{"formula": "CaMgAg4Se8", "sg": "I-4", "xc": "r²SCAN+SOC", "remark": "doubtful: the cell and its end members may not have kept one structure", "energy of mixing from CaAg2Se4 and MgAg2Se4 in the I41/a structure [meV/atom]": 2.671}